DFT results

According to r2SCAN+rVV10, a C atom (in C3H8HfN; bonded to 3 H and N) of the adsorbed product of the step O-H* + (O)2Hf(NEtMe)2* → (O)3Hf(NEtMe)* + HNEtMe (earlier: Hf(NEtMe)4 binds at O-H and loses NEtMe as HNEtMe, then the grafted group loses NEtMe as HNEtMe to another O-H) on SiO2 (amorphous, 4.1 surface OH per nm²) (adsorption density 0.69 nm⁻²) (remark: one small patch, and a learned potential made the glass; the surface is metastable, as it has a lower form; the product may have lower forms) has a shortest C-H bond distance of 1.09 Å, a maximum C–H bond length of 1.10 Å, a bonded C–N distance of 1.45 Å and a perpendicular height above the outermost heavy atom of the adsorbate-free substrate of 2.8 Å.
At the r2SCAN+rVV10 level, a C atom (bonded to 3 H and C; C-C 1.53 Å) of intact adsorbed SiMe3(NEt2) on O(2×2)/Ru(0001) surface with hcp-site O at 1/4 ML coverage (adsorption density 0.99 nm⁻²) shows a shortest C-H bond distance of 1.09 Å, a maximum C–H bond length of 1.12 Å and a perpendicular height above the outermost heavy atom of the adsorbate-free substrate of 1.7 Å.